Calculated properties

According to DFT-PBE, Au6CdZrSe6 [R3] has an E_f of -0.29 eV atom⁻¹.